Simulation summary

non-crystalline SiO2 carrying 4.1 Si-CH3 terminations per nm² of surface, C atom (in C6H10; bonded to 2 C, and to C of the surface) of reacted 3-hexyne (turned into C7H13 (with CH3 from the slab, on Si)), adsorbed at a surface density of 0.69 × 10¹⁴ per cm² by r2SCAN ΔSCF on r2SCAN+rVV10 geometries (remark: its lab check passed, but had no case like this; one small patch, and a learned potential made the glass; other products may be lower) → core-level C 1s binding energy (from the vacuum level of the adsorbate-free surface, calibrated to one measured line) 289.49 eV